{"formula": "Cd4TeSe3", "sg": "R3m", "case": "N on Te's site", "xc": "HSE06", "charge-state transition level (-1/0) referenced to the VBM [eV]": 0.09, "charge-state transition level (-1/0) under the CBM [eV]": 0.83}